Relaxed structures from a DFT study of these cases:
- an N vacancy with added 2 H near the interface of Si3N4 on Si(001)
- an N vacancy near the interface of Si3N4 on Si(001)

They can include metastable forms and reference structures, such as a clean host or a free molecule. Learned potentials proposed many of the starting structures, and made any amorphous part.

A periodic cell (H20N71Si163, charge +3), relaxed in r2SCAN:
254
Lattice="11.5491 0 0 0 11.5491 0 0.5542 0.4135 28.1478" pbc="T T T"
N 6.863 3.477 0.027
N 11.41 5.02 0.057
Si 6.636 8.884 0.212
N 6.573 10.568 0.193
H 0.153 5.957 0.307
N 4.047 3.89 0.439
N 4.15 0.167 0.588
Si 9.723 0.431 0.857
Si 9.958 4.518 0.983
Si 9.785 8.416 1.045
Si 2.48 3.454 1.141
Si 5.644 3.759 1.218
Si 2.536 11.512 1.269
Si 2.814 7.721 1.353
Si 5.633 11.379 1.458
Si 5.208 7.79 1.624
Si 9.982 2.355 2.241
Si 2.132 5.653 2.35
Si 9.788 6.342 2.394
Si 5.886 5.758 2.537
Si 9.638 10.183 2.518
Si 5.987 1.895 2.594
Si 2.151 9.633 2.597
Si 2.265 1.811 2.712
Si 5.704 9.659 2.983
Si 8.033 2.163 3.73
Si 0.196 6.042 3.717
Si 0.206 2.15 3.807
Si 7.876 6.037 3.782
Si 0.098 9.887 3.798
Si 3.961 5.758 3.902
Si 7.821 9.849 3.977
Si 4.139 1.935 4.065
Si 3.815 9.736 4.25
Si 0.179 4.109 5.125
Si 7.921 4.076 5.126
Si 0.156 7.924 5.148
Si 0.159 0.234 5.21
Si 7.885 0.281 5.232
Si 7.842 7.882 5.245
Si 4.032 3.925 5.317
Si 3.931 7.695 5.326
Si 3.988 0.134 5.504
Si 9.817 4.072 6.52
Si 9.796 0.199 6.603
Si 2.051 4.044 6.575
Si 6.007 4.047 6.563
Si 2.005 7.856 6.617
Si 5.914 7.85 6.595
Si 9.795 7.871 6.551
Si 2 0.225 6.698
Si 5.999 0.207 6.684
Si 9.791 2.171 7.916
Si 9.789 5.968 7.93
Si 9.786 9.788 7.939
Si 2.018 2.175 7.993
Si 5.955 2.168 7.979
Si 2.032 5.949 7.96
Si 5.945 5.951 7.955
Si 2.05 9.787 7.964
Si 5.952 9.775 7.961
Si 3.986 2.187 9.292
Si 7.886 2.183 9.309
Si 11.661 2.186 9.345
Si 3.985 5.99 9.278
Si 7.863 5.981 9.301
Si 11.684 5.966 9.324
Si 3.998 9.808 9.29
Si 7.862 9.771 9.322
Si 11.697 9.78 9.328
Si 3.988 0.217 10.582
Si 7.862 0.215 10.583
Si 11.693 0.207 10.603
Si 3.965 4.109 10.67
Si 7.848 4.105 10.7
Si 11.673 4.104 10.726
Si 3.985 7.888 10.68
Si 7.846 7.858 10.718
Si 11.704 7.862 10.714
Si 2.071 0.246 11.939
Si 5.921 0.268 11.9
Si 9.775 11.715 11.931
Si 5.882 4.137 12.023
Si 2.064 4.136 12.068
Si 9.757 4.125 12.077
Si 9.779 7.841 12.068
Si 2.083 7.889 12.093
Si 5.888 7.884 12.07
Si 9.774 2.1 13.226
Si 2.09 2.16 13.31
Si 5.84 2.177 13.283
Si 9.773 9.811 13.317
Si 2.038 9.903 13.319
Si 5.935 9.921 13.254
Si 5.841 5.979 13.523
Si 2.09 5.995 13.56
Si 9.777 5.996 13.554
Si 7.824 2.08 14.481
Si 11.68 2.071 14.565
Si 7.838 9.808 14.627
Si 4.011 10.083 14.555
Si 3.964 2.279 14.733
Si 11.663 9.832 14.699
Si 7.782 5.966 14.859
Si 11.722 5.977 14.959
Si 3.969 6.017 15.053
Si 7.823 11.775 15.88
Si 7.92 3.865 15.953
Si 4.051 8.285 15.968
Si 11.597 11.779 16.005
Si 3.925 0.378 16.066
Si 11.697 3.84 16.064
Si 7.717 7.976 16.127
Si 11.777 8.022 16.226
Si 3.948 3.938 16.469
H 9.569 9.854 17.234
Si 5.956 0.315 17.254
Si 9.629 0.754 17.264
Si 9.779 3.239 17.259
Si 9.681 8.354 17.296
Si 1.934 0.29 17.39
Si 6.173 3.476 17.41
Si 2.26 8.748 17.37
Si 5.859 8.681 17.424
Si 1.793 3.364 17.689
N 6.216 1.813 18.241
N 5.964 10.33 18.164
N 1.992 10.299 18.272
N 1.626 1.693 18.48
N 2.694 7.528 18.546
N 6.722 4.573 18.763
N 5.575 7.665 18.813
H 5.177 10.307 18.819
N 9.807 4.107 18.854
N 1.33 4.583 18.91
H 11.505 7.247 18.966
N 3.992 5.261 19.319
H 6.41 7.313 19.269
Si 4.121 6.999 19.384
Si 9.9 11.216 19.367
Si 8.242 4.286 19.605
Si 1.306 7.388 19.554
Si 9.767 8.69 19.618
N 11.021 9.911 19.581
Si 11.336 4.309 19.743
H 7.693 10.183 19.666
Si 1.177 10.172 19.823
Si 6.387 2.018 19.91
Si 5.425 4.569 19.902
Si 0.778 1.411 20.025
H 5.067 3.066 20.074
N 10.652 0.913 20.199
Si 2.474 4.954 20.193
N 8.598 10.097 20.154
H 10.061 1.726 20.323
N 7.685 2.86 20.53
N 0.479 2.966 20.619
N 1.597 8.77 20.596
H 5.484 11.606 20.594
N 1.732 6.36 20.808
N 1.547 11.55 20.827
N 5.772 0.929 21.021
N 9.277 7.814 21.047
N 8.388 5.17 21.094
H 6.067 8.647 21.143
N 4.145 7.213 21.191
N 10.951 5.101 21.274
N 5.753 5.045 21.507
Si 2.547 7.725 21.537
H 6.623 5.564 21.612
N 3.136 4.362 21.689
Si 9.635 6.195 21.73
Si 8.297 9.148 21.771
N 6.552 9.098 21.92
Si 11.229 3.497 22.017
Si 8.283 3.671 21.959
Si 4.305 5.679 22.148
N 3.119 1.599 22.283
N 9.732 2.777 22.288
N 4.227 10.895 22.309
Si 2.557 11.507 22.267
Si 4.742 1.06 22.417
H 11.623 8.809 22.585
Si 2.53 3.134 22.753
H 10.999 11.525 22.841
Si 5.409 9.865 22.995
N 11.36 7.984 23.114
N 2.461 8.14 23.121
N 0.837 3.067 23.163
N 8.981 9.501 23.318
N 9.344 6.412 23.462
N 7.973 3.82 23.666
Si 9.09 2.407 23.846
N 2.016 10.84 23.815
N 8.23 0.915 23.891
N 5.411 1.74 23.852
N 4.282 5.924 23.86
Si 9.878 8.058 23.92
N 10.866 11.5 23.851
N 1.442 5.792 24.046
Si 1.18 7.436 23.968
H 4.491 7.875 24.196
N 3.141 3.495 24.29
N 4.546 8.897 24.343
Si 2.661 9.308 24.324
N 6.264 10.653 24.257
Si 9.229 11.057 24.261
H 0.668 5.271 24.46
Si 8.422 5.306 24.502
Si 6.653 0.764 24.575
Si 2.888 5.16 24.714
Si 12.006 2.76 24.791
Si 0.749 11.548 24.828
N 7.077 6.279 24.893
N 10.293 2.543 24.976
Si 4.467 2.7 25.045
Si 5.54 5.585 24.994
N 1.519 8.437 25.374
N 1.278 1.494 25.526
Si 5.704 9.659 25.534
N 10.164 8.371 25.625
N 5.26 4.067 25.731
N 11.964 4.101 25.85
N 8.817 10.79 25.927
N 9.12 4.842 26.017
Si 10.332 3.699 26.22
N 11.902 10.696 26.192
N 6.574 0.944 26.286
N 3.909 1.66 26.299
Si 11.735 9.019 26.337
N 2.847 5.288 26.44
N 7.02 8.751 26.391
Si 8.875 9.182 26.449
N 5.203 6.465 26.53
Si 6.801 6.992 26.491
N 4.663 10.458 26.572
Si 4.999 0.561 27.034
Si 2.292 1.701 26.954
Si 4.462 4.991 27.045
Si 1.428 4.564 27.131
Si 8.013 11.887 27.132
H 4.109 9.922 27.233
H 10.312 3.168 27.578
Si 8.611 5.009 27.709
N 7.816 6.509 27.726
N 9.053 1.303 27.942
N 2.062 3.174 27.913
Si 12.008 11.066 27.884
N 2.038 11.878 28.009
H 7.755 2.92 28.144
H 8.397 7.239 28.128
H 3.025 8.325 28.058
N 8.898 8.937 28.14
N 11.66 9.223 28.083

A periodic cell (H20N71Si163, charge +2, net moment 1 μB), relaxed in r2SCAN:
254
Lattice="11.5491 0 0 0 11.5491 0 0.5542 0.4135 28.1478" pbc="T T T"
N 6.849 3.473 0.029
N 11.388 5.009 0.064
Si 6.626 8.876 0.183
N 6.577 10.556 0.193
H 0.132 5.947 0.308
N 4.029 3.915 0.46
N 4.148 0.129 0.594
Si 9.718 0.418 0.835
Si 9.935 4.513 0.989
Si 9.773 8.408 1.023
Si 2.467 3.449 1.153
Si 5.632 3.758 1.222
Si 2.533 11.491 1.275
Si 2.815 7.707 1.361
Si 5.636 11.362 1.458
Si 5.211 7.783 1.616
Si 9.975 2.34 2.233
Si 2.124 5.644 2.362
Si 9.782 6.339 2.396
Si 5.886 5.753 2.541
Si 9.639 10.169 2.505
Si 5.981 1.885 2.59
Si 2.152 9.617 2.607
Si 2.267 1.796 2.715
Si 5.712 9.644 2.983
Si 8.03 2.148 3.727
Si 0.189 6.034 3.723
Si 0.203 2.136 3.802
Si 7.876 6.028 3.788
Si 0.096 9.871 3.798
Si 3.961 5.747 3.908
Si 7.829 9.833 3.976
Si 4.141 1.921 4.069
Si 3.825 9.721 4.253
Si 0.182 4.094 5.126
Si 7.927 4.062 5.127
Si 0.162 0.22 5.21
Si 7.891 0.266 5.233
Si 0.159 7.912 5.157
Si 4.038 3.912 5.322
Si 3.94 7.683 5.333
Si 7.85 7.87 5.253
Si 3.997 0.119 5.509
Si 9.823 4.056 6.523
Si 9.803 0.185 6.607
Si 2.056 4.029 6.579
Si 6.016 4.031 6.569
Si 2.013 7.843 6.622
Si 5.924 7.836 6.604
Si 9.803 7.856 6.562
Si 2.007 0.209 6.7
Si 6.008 0.191 6.689
Si 9.804 2.156 7.922
Si 9.803 5.95 7.938
Si 9.798 9.775 7.947
Si 2.03 2.158 7.998
Si 5.97 2.152 7.987
Si 2.044 5.935 7.965
Si 5.96 5.935 7.963
Si 2.062 9.773 7.971
Si 5.965 9.761 7.971
Si 3.999 2.171 9.3
Si 7.902 2.166 9.318
Si 11.699 5.949 9.333
Si 3.998 5.973 9.285
Si 7.88 5.963 9.31
Si 4.012 9.791 9.299
Si 7.877 9.755 9.332
Si 11.71 9.765 9.338
Si 11.675 2.169 9.352
Si 4.007 0.2 10.591
Si 7.883 0.199 10.595
Si 11.708 0.192 10.614
Si 3.985 4.092 10.679
Si 7.871 4.087 10.711
Si 11.703 4.087 10.735
Si 7.866 7.841 10.729
Si 11.715 7.846 10.725
Si 4.003 7.87 10.689
Si 2.09 0.229 11.948
Si 5.942 0.25 11.911
Si 9.794 11.693 11.95
Si 5.904 4.12 12.032
Si 2.093 4.115 12.088
Si 9.789 4.11 12.082
Si 9.794 7.828 12.088
Si 2.097 7.868 12.098
Si 5.909 7.865 12.08
Si 9.812 2.087 13.231
Si 2.13 2.135 13.333
Si 5.874 2.161 13.291
Si 9.783 9.794 13.349
Si 2.044 9.882 13.319
Si 5.965 9.901 13.264
Si 5.874 5.96 13.535
Si 2.118 5.982 13.577
Si 9.804 5.974 13.566
Si 7.863 2.072 14.48
Si 4.023 10.059 14.538
Si 11.715 2.042 14.579
Si 7.848 9.792 14.668
Si 11.685 9.809 14.72
Si 4.012 2.248 14.759
Si 7.816 5.948 14.876
Si 11.75 5.965 14.977
Si 4.006 6.008 15.067
Si 7.834 0.24 15.891
Si 7.938 3.842 15.97
Si 4.094 8.286 15.97
Si 11.619 11.757 16.029
Si 3.968 0.321 16.071
Si 11.727 3.818 16.069
Si 7.739 7.942 16.157
Si 11.802 8.007 16.257
Si 3.986 3.928 16.481
Si 9.808 3.189 17.25
H 9.588 9.827 17.207
Si 5.979 0.274 17.294
Si 9.646 0.703 17.288
Si 9.704 8.331 17.341
Si 1.981 0.26 17.389
Si 6.193 3.441 17.44
Si 2.32 8.715 17.386
Si 5.874 8.656 17.461
Si 1.831 3.345 17.689
N 6.05 10.28 18.16
N 6.167 1.785 18.253
N 2.069 10.273 18.267
N 1.682 1.678 18.477
N 2.759 7.481 18.553
N 6.762 4.547 18.799
N 5.644 7.529 18.779
H 6.831 10.245 18.826
N 9.846 4.054 18.857
N 1.355 4.55 18.916
H 6.422 6.885 18.892
H 11.568 7.195 18.924
N 4.024 5.165 19.36
Si 4.182 6.905 19.387
Si 9.901 11.154 19.413
Si 1.348 7.355 19.54
N 11.098 9.892 19.513
Si 8.285 4.277 19.574
Si 9.786 8.726 19.663
Si 11.37 4.287 19.75
Si 1.229 10.152 19.804
Si 6.051 2.157 19.928
Si 0.833 1.385 20.02
Si 5.409 4.351 19.975
H 10.18 1.761 20.071
N 10.703 0.9 20.152
Si 2.492 4.915 20.209
N 8.705 10.097 20.213
N 7.717 2.754 20.523
H 8.321 1.935 20.566
N 0.498 2.938 20.631
N 1.634 8.74 20.579
N 1.754 6.331 20.806
N 1.606 11.54 20.814
H 4.302 10.403 20.989
H 6.054 11.551 21.016
N 5.715 0.954 21.078
N 8.392 5.144 21.066
N 9.308 7.787 21.052
H 6.139 8.655 21.06
N 4.176 7.148 21.197
N 10.951 5.072 21.278
H 6.532 5.691 21.518
Si 2.586 7.699 21.523
N 5.789 4.998 21.554
N 3.115 4.327 21.73
Si 9.634 6.187 21.716
Si 8.333 9.208 21.689
N 6.575 9.1 21.872
Si 11.211 3.464 22.013
Si 8.246 3.717 21.991
N 4.064 10.425 21.979
Si 4.314 5.627 22.16
Si 2.662 11.478 22.228
N 3.162 1.574 22.332
Si 4.88 1.844 22.301
N 9.689 2.778 22.282
H 11.616 8.725 22.496
Si 2.493 3.097 22.792
H 11.031 11.506 22.827
Si 5.38 9.781 22.92
N 11.345 7.957 23.1
N 2.446 8.071 23.116
N 0.8 3.026 23.183
N 8.967 9.502 23.305
N 9.317 6.399 23.453
N 7.954 3.821 23.691
Si 9.06 2.393 23.845
N 2.118 10.835 23.808
N 10.901 11.483 23.838
N 8.211 0.891 23.872
N 5.43 1.831 23.939
N 4.259 5.897 23.875
Si 9.853 8.06 23.885
Si 1.155 7.397 23.95
N 1.404 5.754 24.062
H 4.478 7.83 24.197
N 6.14 10.674 24.185
Si 9.245 11.041 24.236
N 3.112 3.477 24.332
N 4.538 8.854 24.324
Si 2.659 9.257 24.292
Si 6.615 0.754 24.545
H 0.634 5.237 24.485
Si 8.404 5.317 24.507
Si 2.86 5.147 24.728
Si 11.974 2.725 24.811
Si 0.805 11.524 24.802
N 7.05 6.275 24.905
N 10.258 2.521 24.987
Si 5.511 5.587 25.013
Si 4.455 2.717 25.111
N 1.506 8.409 25.352
N 1.278 1.475 25.536
Si 5.669 9.659 25.491
N 10.156 8.36 25.6
N 5.228 4.091 25.789
N 11.937 4.064 25.873
N 8.824 10.785 25.908
N 9.105 4.848 26.02
Si 10.298 3.685 26.224
N 11.934 10.674 26.168
N 6.559 0.885 26.271
N 3.904 1.651 26.341
Si 11.729 9.001 26.308
N 7.008 8.764 26.364
Si 8.872 9.176 26.422
N 2.813 5.299 26.459
N 5.173 6.499 26.539
Si 6.777 7.006 26.487
N 4.642 10.43 26.566
Si 4.989 0.525 27.036
Si 2.283 1.689 26.97
Si 1.404 4.55 27.142
Si 4.429 5.031 27.071
Si 8.006 11.868 27.114
H 4.09 9.881 27.216
H 10.252 3.168 27.587
Si 8.59 5.012 27.708
N 7.79 6.511 27.724
N 9.037 1.29 27.934
N 2.05 3.166 27.928
Si 12.004 11.047 27.859
N 2.028 11.864 28.022
H 7.742 2.917 28.144
H 8.38 7.238 28.12
H 3.013 8.311 28.069
N 8.889 8.926 28.116
N 11.645 9.211 28.058

A periodic cell (H20N71Si163, charge +2, net moment 1 μB), relaxed in r2SCAN:
254
Lattice="11.5491 0 0 0 11.5491 0 0.5542 0.4135 28.1478" pbc="T T T"
N 6.839 3.529 0.027
N 11.374 5.044 0.079
Si 6.574 8.94 0.09
N 6.574 10.622 0.176
H 0.08 6.006 0.269
N 4.015 3.96 0.485
N 4.152 0.177 0.611
Si 9.726 0.447 0.83
Si 9.915 4.555 0.995
Si 9.722 8.45 0.988
Si 2.457 3.477 1.169
Si 5.625 3.799 1.225
Si 2.807 7.726 1.339
Si 2.538 11.509 1.275
Si 5.644 11.4 1.457
Si 5.202 7.823 1.569
Si 9.972 2.367 2.231
Si 2.11 5.67 2.359
Si 9.761 6.383 2.392
Si 5.878 5.8 2.526
Si 9.629 10.192 2.497
Si 5.986 1.917 2.588
Si 2.153 9.628 2.601
Si 2.264 1.81 2.719
Si 5.714 9.661 2.961
Si 8.034 2.161 3.729
Si 0.175 6.055 3.716
Si 0.2 2.149 3.803
Si 7.866 6.046 3.785
Si 0.091 9.878 3.784
Si 3.956 5.767 3.898
Si 7.825 9.841 3.969
Si 4.143 1.931 4.067
Si 3.832 9.727 4.24
Si 0.179 4.109 5.121
Si 7.927 4.075 5.123
Si 0.161 0.223 5.201
Si 7.891 0.27 5.229
Si 0.16 7.924 5.154
Si 4.042 3.926 5.312
Si 3.943 7.691 5.33
Si 7.851 7.881 5.254
Si 4.002 0.121 5.501
Si 9.824 4.058 6.522
Si 9.805 0.179 6.603
Si 2.058 4.031 6.57
Si 6.018 4.03 6.564
Si 2.015 7.843 6.62
Si 5.926 7.835 6.604
Si 9.805 7.856 6.562
Si 2.009 0.202 6.691
Si 6.011 0.186 6.686
Si 9.81 2.149 7.917
Si 9.811 5.947 7.939
Si 5.975 2.146 7.98
Si 2.036 2.152 7.986
Si 2.05 5.931 7.963
Si 5.966 5.93 7.961
Si 2.066 9.768 7.971
Si 5.97 9.755 7.972
Si 9.804 9.769 7.951
Si 7.909 2.149 9.313
Si 11.684 2.149 9.345
Si 4.006 2.154 9.29
Si 7.886 5.949 9.31
Si 11.708 5.933 9.337
Si 4.006 5.958 9.281
Si 7.882 9.74 9.334
Si 11.717 9.748 9.344
Si 4.017 9.776 9.299
Si 4.016 0.185 10.588
Si 7.893 0.182 10.595
Si 11.719 0.174 10.619
Si 3.996 4.072 10.669
Si 7.883 4.066 10.706
Si 11.714 4.059 10.733
Si 4.013 7.849 10.688
Si 7.874 7.822 10.732
Si 11.727 7.823 10.735
Si 5.95 0.221 11.909
Si 2.106 0.203 11.95
Si 5.915 4.091 12.023
Si 9.802 11.667 11.954
Si 2.11 4.082 12.082
Si 9.8 4.073 12.081
Si 2.118 7.836 12.108
Si 5.917 7.835 12.082
Si 9.801 7.795 12.094
Si 9.818 2.055 13.245
Si 2.146 2.107 13.337
Si 5.884 2.132 13.286
Si 2.072 9.855 13.323
Si 5.978 9.871 13.266
Si 9.801 9.763 13.351
Si 5.888 5.918 13.534
Si 2.135 5.932 13.58
Si 9.823 5.929 13.568
Si 7.859 2.023 14.492
Si 11.732 2.022 14.58
Si 4.049 10.007 14.559
Si 7.861 9.733 14.666
Si 11.712 9.77 14.714
Si 4.035 2.202 14.764
Si 7.831 5.886 14.873
Si 11.769 5.932 14.979
Si 4.027 5.946 15.072
Si 7.838 11.728 15.892
Si 7.939 3.78 15.995
Si 4.115 8.209 15.967
Si 11.656 11.724 16.007
Si 3.967 0.287 16.089
Si 11.733 3.791 16.079
Si 7.781 7.87 16.146
Si 11.85 7.974 16.252
Si 3.97 3.842 16.517
H 9.62 9.784 17.158
Si 9.683 0.661 17.253
Si 9.815 3.147 17.264
Si 9.752 8.291 17.311
Si 5.97 11.631 17.298
Si 5.905 8.497 17.446
Si 2.367 8.665 17.404
Si 1.991 11.776 17.41
Si 6.198 3.409 17.496
Si 1.817 3.309 17.715
N 6.067 10.114 18.149
N 2.132 10.241 18.273
H 7.396 1.444 18.406
N 6.369 1.542 18.455
N 1.683 1.648 18.492
N 2.792 7.41 18.553
N 5.66 7.378 18.751
H 6.84 10.107 18.828
N 9.822 3.971 18.89
N 6.74 4.402 18.873
N 1.339 4.518 18.928
H 11.604 7.18 18.936
H 6.475 6.833 19.007
N 4.012 5.049 19.37
Si 4.199 6.797 19.398
Si 9.969 11.128 19.357
N 11.164 9.869 19.465
Si 8.276 4.192 19.636
Si 1.386 7.321 19.559
Si 9.839 8.706 19.616
Si 11.36 4.257 19.77
Si 1.279 10.128 19.81
Si 0.829 1.367 20.044
H 10.172 1.75 19.986
Si 5.362 4.195 20.02
N 10.699 0.898 20.122
N 8.774 10.094 20.103
Si 2.478 4.861 20.243
Si 6.064 1.928 20.276
N 1.699 8.713 20.567
N 7.709 2.668 20.654
N 0.5 2.922 20.66
H 8.369 1.897 20.779
N 1.778 6.3 20.826
N 1.593 11.529 20.824
H 6.189 8.831 20.915
H 4.003 10.229 20.871
N 9.306 7.786 20.995
N 8.381 5.123 21.078
N 4.207 7.064 21.186
N 10.944 5.069 21.271
N 5.865 0.688 21.484
H 6.522 5.56 21.492
Si 2.638 7.678 21.548
N 5.772 4.876 21.573
Si 8.379 9.261 21.603
Si 9.632 6.202 21.71
N 6.645 9.312 21.691
N 3.123 4.269 21.75
N 3.995 10.384 21.881
Si 11.219 3.472 22.041
Si 8.243 3.736 22.064
Si 4.324 5.579 22.183
Si 2.654 11.447 22.249
N 9.696 2.815 22.329
Si 5.685 10.605 22.298
N 3.175 1.556 22.38
Si 4.882 1.831 22.402
H 11.617 8.742 22.484
Si 2.484 3.08 22.848
H 11.051 11.524 22.825
N 11.317 7.945 23.035
N 2.438 8.056 23.122
N 0.793 3.018 23.212
N 8.987 9.559 23.232
N 9.289 6.434 23.432
N 7.96 3.856 23.745
Si 9.837 8.102 23.845
N 2.105 10.821 23.818
N 10.903 11.535 23.832
N 8.212 0.95 23.868
Si 9.073 2.431 23.895
N 4.252 5.875 23.876
Si 1.12 7.405 23.929
N 5.447 1.991 23.996
N 6.063 10.826 24.001
N 1.38 5.758 24.054
H 4.481 7.939 24.182
Si 9.244 11.092 24.208
Si 2.681 9.224 24.333
N 3.084 3.5 24.377
Si 6.613 0.847 24.546
H 0.623 5.248 24.508
Si 8.391 5.374 24.526
Si 2.838 5.181 24.742
N 4.326 8.812 24.676
Si 0.814 11.534 24.802
Si 11.972 2.737 24.851
N 7.03 6.323 24.902
N 10.257 2.547 25.042
Si 5.491 5.642 25.041
Si 4.444 2.798 25.174
N 1.408 8.409 25.323
Si 5.569 9.759 25.299
N 1.287 1.487 25.553
N 10.104 8.405 25.557
N 5.221 4.155 25.835
N 11.941 4.089 25.893
N 8.813 10.84 25.873
N 9.115 4.914 26.03
N 11.914 10.696 26.166
N 6.585 0.976 26.263
Si 10.298 3.742 26.25
N 6.985 8.85 26.286
Si 11.678 9.021 26.281
N 3.908 1.731 26.393
Si 8.821 9.223 26.371
N 2.8 5.341 26.477
Si 6.75 7.094 26.467
N 4.728 10.573 26.511
N 5.168 6.544 26.566
Si 2.28 1.718 26.992
H 4.04 10.012 26.998
Si 5.022 0.609 27.05
Si 4.42 5.095 27.1
Si 8.017 11.922 27.095
Si 1.4 4.586 27.164
H 10.24 3.242 27.619
Si 8.569 5.085 27.708
N 7.769 6.583 27.704
N 9.058 1.328 27.923
Si 11.998 11.058 27.853
N 2.03 3.197 27.955
N 11.609 9.226 28.041
N 2.027 11.879 28.028
H 7.739 2.977 28.133
H 8.365 7.307 28.096
H 2.987 8.329 28.054
N 8.85 8.987 28.073
